Crystal  Case  Functional  Remark  Core-level F 1s binding energy (from the vacuum level of the adsorbate-free surface, calibrated to one measured line) [eV]
a-HfO2 with F coverage of 6.7 nm⁻²  F atom (bonded to Mo, and to Hf of the surface; one of 3 alike) of intact adsorbed MoF6, coverage 0.84 × 10¹⁴ cm⁻²  r2SCAN ΔSCF on r2SCAN+rVV10 geometries  its lab check passed, but had no case like this; one small patch, and a learned potential made the glass; the surface is metastable, as it has a lower form; a bond of the surface opens  690.66
NH2-terminated AlN(0001) with NH3 replacing NH2 on one in four of the top Al atoms  F atom (no bond to the surface; accepting 2 H bonds from N) of reacted ClF3 (split into ClF2 (with no bond to the surface) and F (on H)), coverage 1.00 × 10¹⁴ cm⁻²  PBEsol ΔSCF on r2SCAN+rVV10 geometries  its lab check passed, but had no case like this; the slab has an unscreened polarization field; the slab's own field lowers the top's lines by roughly 0.55 eV against the substrate's; other products may be lower  687.04